Ta2O3Br3 (No. 38), gap: G0W0, wavelength: 421, thickness: 500
functional: r2SCAN with independent particles and G0W0's gap
abs. coeff. (421 nm): 0.92 per μm
theoretical maximum solar cell efficiency for a film 500 nm thick: 2.8 %
ion-clamped dielectric constant within the independent-particle approximation (IPA): 3.54